Simulation summary

We ran RPBE//r2SCAN+rVV10 on a neutral Bi atom on Si's site in clean Si(001)-2×1, strained by +3.0% in its plane (2.51 nm² cell) (remark: r2SCAN+rVV10 missed its lab check; a bare dimer is flat rather than buckled in some state; includes a rearrangement of the surface; its electronic state is in doubt; on this stretched face a flat dimer may be lower; the reference has a trapped carrier, so it depends on that one's depth) and found that its E_seg(9→4), site below a dimer row, negative = favourable is -0.57 eV.